At the DFT (PBEsol) level, CuSbF6 in Fm-3m shows a magnetization M of 0.01 Bohr magnetons per atom. According to DFT (PBEsol), Ag2CoI4 in P-42m (spins up-up-down) has a magnetization M of 0.14 Bohr magnetons per atom. At the HISS level, Fe8Co4PbGe3 in P-43m shows a magnetization M of 1.95 Bohr magnetons per atom. At the DFT (r2SCAN) level, Ta3Cr4 in I4/mmm (at the lattice parameters of Ta3Nb4) shows a magnetization M of 1.06 Bohr magnetons per atom. According to DFT (r2SCAN), V5WFe4 in P4/mmm (remark: doubtful) has a magnetization M of 0.28 Bohr magnetons per atom. At the hybrid DFT (HSE06) level, Pt4CoAl5 in P4/mmm (applied [001]–[100] shear of +3%) shows a magnetization M of 0.12 Bohr magnetons per atom. At the DFT (r2SCAN) level, FeIr2Zn in R-3m (tetrahedral spin order) shows a magnetization M of 0.00 Bohr magnetons per atom. According to DFT (r2SCAN), Sr2ScFe3O9 in P-3m1 has a magnetization M of 0.78 Bohr magnetons per atom. According to DFT (r2SCAN), Mn6S4SeTe in Cm (on the lattice of Cd6S4SeTe) has a magnetization M of 2.50 Bohr magnetons per atom. At the OFR2 level, BaMn3O4 in Cmmm shows a magnetization M of 1.38 Bohr magnetons per atom. At the DFT (PBEsol) level, FeAl in Pm-3m (biaxial ε_∥ = -0.8%, (111) plane) shows a magnetization M of 0.33 Bohr magnetons per atom. According to DFT (PBEsol), MgVBr6 in R-3 (+3% biaxial strain in the (0001) plane, other dimensions held) has a magnetization M of 0.12 Bohr magnetons per atom. According to r²SCAN+rVV10, Ni8Ga in I4/mmm has a magnetization M of 0.47 Bohr magnetons per atom. At the vdW-DF2 level, NiGaSi2O6 in R3 (R3 atomic arrangement with 50% mixed pairs) shows a magnetization M of 0.18 Bohr magnetons per atom. According to HSE12s, ordered FeCoSi0.25Ge0.75 in Pm (remark: doubtful: the cells may be in different spin or electronic states, so their differences needn't come from the stated change) has a magnetization M of 1.49 Bohr magnetons per atom. According to TASK, ReV2S2Se4 in P3m1 has a magnetization M of 0.29 Bohr magnetons per atom.